Simulation summary

With RPBE on rescaled PBEsol geometries, we obtain for atomic carbon adsorbed on the (111) surface of Al (aluminium) [Fm-3m] (unreconstructed stepped (332), B-step geometry (close-packed, triangular microfacet), terraces of 13.1 Å, C adsorbed at the step at one per 8.5 Å, bonded Al: 1 on the terrace, 1 at the step edge, 2 at the step foot) (remark: not checked against measurements; sensitive to the k-mesh) an E − E(most stable terrace site) of -0.21 eV.